Crystal; Space group; Theory; Absorption cross section per particle volume (C_abs/V) for a small sphere immersed in water, 400 to 700 nm [μm²/μm³]; Absorption cross section per particle volume (C_abs/V) for a small sphere immersed in water, 700 to 1350 nm [μm²/μm³]
NbVP; No. 189; DFT-r2SCAN; 10; 3.0